Simulation summary

Y2Rh4Cu2B (I4/mmm) was studied in r2SCAN, where its electrons per atom (filled shells, Y 4d) equals 2.1, its band centre from the Fermi level (filled shells, Y 4d) equals -2.70 eV, its electrons per atom (filled shells, Rh 4d) equals 8.4, its band centre from the Fermi level (filled shells, Rh 4d) equals -2.32 eV, its electrons per atom (filled shells, Cu 3d) equals 9.7 and its band centre from the Fermi level (filled shells, Cu 3d) equals -2.98 eV.
MnMgLaSi2 (I-4m2) was studied in r2SCAN, where its electrons per atom (filled shells, La 5d) equals 2.4, its band centre from the Fermi level (filled shells, La 5d) equals -2.58 eV, its electrons per atom (filled shells, La 4f) equals 0.2, its band centre from the Fermi level (filled shells, La 4f) equals -1.86 eV, its electrons per atom (filled shells, Mn 3d) equals 5.6 and its band centre from the Fermi level (filled shells, Mn 3d) equals -3.30 eV.
Within r2SCAN+rVV10, UTl2GeSe4 (P2/m) is found to have an electrons per atom (filled shells, Tl 6s) of 1.9, a band centre from the valence band top (filled shells, Tl 6s) of -5.02 eV, an electrons per atom (filled shells, Tl 6p) of 1.0, an electrons per atom (filled shells, U 6d) of 2.4, an electrons per atom (filled shells, U 5f) of 2.9 and a band centre from the valence band top (filled shells, U 5f) of -0.86 eV.
Within r2SCAN, CuFe3Cr8S16 (R3m) is found to have an electrons per atom (filled shells, S 3p) of 4.7 and a band centre from the Fermi level (filled shells, S 3p) of -3.82 eV.
Within r2SCAN, IrLaBa3O6 (R-3c) is found to have an electrons per atom (filled shells, Ir 5d) of 7.1, a band centre from the valence band top (filled shells, Ir 5d) of -2.45 eV, an electrons per atom (filled shells, O 2p) of 5.0 and a band centre from the valence band top (filled shells, O 2p) of -3.22 eV.
PuThCa2N4 (P2/m) was studied in r2SCAN, where its electrons per atom (filled shells, Th 6d) equals 1.8, its band centre from the valence band top (filled shells, Th 6d) equals -2.50 eV, its electrons per atom (filled shells, Th 5f) equals 0.7, its band centre from the valence band top (filled shells, Th 5f) equals -1.68 eV, its electrons per atom (filled shells, Pu 6d) equals 1.7 and its band centre from the valence band top (filled shells, Pu 6d) equals -2.56 eV.
Within r2SCAN, SnTiFe2 (P4/mmm) is found to have an electrons per atom (filled shells, Sn 5p) of 3.3 and a band centre from the Fermi level (filled shells, Sn 5p) of -3.52 eV.
Within r2SCAN, Pd8Mg2Te (Immm) is found to have an electrons per atom (filled shells, Pd 4d) of 9.5, a band centre from the Fermi level (filled shells, Pd 4d) of -2.69 eV, an electrons per atom (filled shells, Te 5s) of 1.6, a band centre from the Fermi level (filled shells, Te 5s) of -12.97 eV, an electrons per atom (filled shells, Te 5p) of 3.9 and a band centre from the Fermi level (filled shells, Te 5p) of -5.33 eV.
MnCu3S4 (P-43m) was studied in r2SCAN, where its electrons per atom (filled shells, Cu 3d) equals 9.6, its band centre from the valence band top (filled shells, Cu 3d) equals -2.68 eV, its electrons per atom (filled shells, Mn 3d) equals 5.6, its band centre from the valence band top (filled shells, Mn 3d) equals -3.25 eV, its electrons per atom (filled shells, S 3p) equals 4.7 and its band centre from the valence band top (filled shells, S 3p) equals -4.03 eV.
Within r2SCAN+rVV10, Ca2Y4Sb3N2 (I4/mmm) is found to have an electrons per atom (filled shells, N 2p) of 4.3 and a band centre from the Fermi level (filled shells, N 2p) of -3.14 eV.
Within r2SCAN+rVV10, (PCl6)(P5N4Cl12) (P21/m) is found to have an electrons per atom (filled shells, P 3p) of 1.6, a band centre from the valence band top (filled shells, P 3p) of -6.06 eV, an electrons per atom (filled shells, N 2p) of 4.4, a band centre from the valence band top (filled shells, N 2p) of -3.22 eV, an electrons per atom (filled shells, Cl 3p) of 5.2 and a band centre from the valence band top (filled shells, Cl 3p) of -2.74 eV.
Within r2SCAN, CuRh2Ca8 (Cm) is found to have an electrons per atom (filled shells, Rh 4d) of 9.1, a band centre from the Fermi level (filled shells, Rh 4d) of -1.81 eV, an electrons per atom (filled shells, Cu 3d) of 9.9 and a band centre from the Fermi level (filled shells, Cu 3d) of -2.77 eV.
EuGe (Cmcm) was studied in r2SCAN, where its electrons per atom (filled shells, Eu 5d) equals 1.6, its band centre from the Fermi level (filled shells, Eu 5d) equals -2.43 eV, its electrons per atom (filled shells, Eu 4f) equals 6.8, its band centre from the Fermi level (filled shells, Eu 4f) equals -0.33 eV, its electrons per atom (filled shells, Ge 4s) equals 1.3 and its band centre from the Fermi level (filled shells, Ge 4s) equals -8.29 eV.
Within r2SCAN+rVV10, Y4AsTe3 (I4/mmm) is found to have an electrons per atom (filled shells, Y 4d) of 2.2, an electrons per atom (filled shells, As 4s) of 1.5, a band centre from the Fermi level (filled shells, As 4s) of -11.42 eV, an electrons per atom (filled shells, As 4p) of 4.0, a band centre from the Fermi level (filled shells, As 4p) of -3.33 eV and an electrons per atom (filled shells, Te 5s) of 1.6.
Within r2SCAN+rVV10, C6H8FNO2 (P41) is found to have an electrons per atom (filled shells, C 2p) of 2.6, a band centre from the valence band top (filled shells, C 2p) of -5.14 eV, an electrons per atom (filled shells, H 1s) of 0.7, a band centre from the valence band top (filled shells, H 1s) of -5.51 eV, an electrons per atom (filled shells, O 2p) of 4.5 and a band centre from the valence band top (filled shells, O 2p) of -3.50 eV.
AmInBaO4 (P21/c) was studied in r2SCAN, where its electrons per atom (filled shells, Am 6d) equals 1.2, its band centre from the valence band top (filled shells, Am 6d) equals -4.16 eV, its electrons per atom (filled shells, Am 5f) equals 6.2, its band centre from the valence band top (filled shells, Am 5f) equals -0.89 eV, its electrons per atom (filled shells, O 2p) equals 5.0 and its band centre from the valence band top (filled shells, O 2p) equals -3.56 eV.
Y4MgMn3O12 (P-1) was studied in r2SCAN+U, where its electrons per atom (filled shells, Y 4d) equals 1.2, its band centre from the valence band top (filled shells, Y 4d) equals -4.35 eV, its electrons per atom (filled shells, Mn 3d) equals 4.9, its band centre from the valence band top (filled shells, Mn 3d) equals -4.57 eV, its electrons per atom (filled shells, O 2p) equals 5.0 and its band centre from the valence band top (filled shells, O 2p) equals -3.83 eV.
Within r2SCAN, ZnRhNi14 (Amm2) is found to have an electrons per atom (filled shells, Ni 3d) of 8.8, a band centre from the Fermi level (filled shells, Ni 3d) of -2.26 eV, an electrons per atom (filled shells, Rh 4d) of 8.5, a band centre from the Fermi level (filled shells, Rh 4d) of -3.12 eV, an electrons per atom (filled shells, Zn 3d) of 10 and a band centre from the Fermi level (filled shells, Zn 3d) of -7.45 eV.
Within r2SCAN, zinc-blende ZnO is found to have an electrons per atom (filled shells, Zn 3d) of 9.9, a band centre from the valence band top (filled shells, Zn 3d) of -4.65 eV, an electrons per atom (filled shells, O 2p) of 5.4 and a band centre from the valence band top (filled shells, O 2p) of -3.14 eV.
Within r2SCAN+rVV10, TlRhBr6 (C2/m) is found to have an electrons per atom (filled shells, Tl 6s) of 1.3, a band centre from the valence band top (filled shells, Tl 6s) of -5.79 eV, an electrons per atom (filled shells, Tl 6p) of 1.3, an electrons per atom (filled shells, Rh 4d) of 7.8, a band centre from the valence band top (filled shells, Rh 4d) of -2.14 eV and an electrons per atom (filled shells, Br 4p) of 5.2.
Within r2SCAN+U+rVV10, Cs4Mn3SnBr12 (Im-3m) is found to have an electrons per atom (filled shells, Cs 5p) of 6.0, a band centre from the valence band top (filled shells, Cs 5p) of -7.58 eV, an electrons per atom (filled shells, Mn 3d) of 5.2, a band centre from the valence band top (filled shells, Mn 3d) of -3.88 eV, an electrons per atom (filled shells, Sn 5s) of 1.9 and a band centre from the valence band top (filled shells, Sn 5s) of -5.08 eV.
Within r2SCAN, CdCu2Zr (Fm-3m) is found to have an electrons per atom (filled shells, Zr 4d) of 3.6, a band centre from the Fermi level (filled shells, Zr 4d) of -2.05 eV, an electrons per atom (filled shells, Cu 3d) of 9.7, a band centre from the Fermi level (filled shells, Cu 3d) of -3.19 eV, an electrons per atom (filled shells, Cd 4d) of 9.9 and a band centre from the Fermi level (filled shells, Cd 4d) of -8.91 eV.
Within r2SCAN, La3GeC (Pmc21) is found to have an electrons per atom (filled shells, La 5d) of 2.0, an electrons per atom (filled shells, La 4f) of 0.2, a band centre from the Fermi level (filled shells, La 4f) of -1.48 eV, an electrons per atom (filled shells, Ge 4s) of 1.5, a band centre from the Fermi level (filled shells, Ge 4s) of -7.86 eV and an electrons per atom (filled shells, Ge 4p) of 3.1.
Within r2SCAN, Au2Zr2Mg (P4/mbm) is found to have an electrons per atom (filled shells, Zr 4d) of 3.2, a band centre from the Fermi level (filled shells, Zr 4d) of -2.18 eV, an electrons per atom (filled shells, Au 5d) of 9.5 and a band centre from the Fermi level (filled shells, Au 5d) of -5.59 eV.